DFT (r2SCAN) gives silver hopping between interstitial positions in trinickel silicide in Pm-3m a Bader charge of Ag (at the transition state) of -0.62 e, a magnetic moment of Ag (at the transition state) of 0 μB, a relaxation volume (at the transition state) of 29.2 Å³, a shortest Ag-Ni distance (at the transition state) of 2.24 Å and a shortest Ag-Si distance (at the transition state) of 2.29 Å.